L12 UAl₃ by DFT (LDA) -> density of states within about 0.4 eV of the Fermi level 1.502 states/eV per atom, largest spin moment on one atom 1.784 μB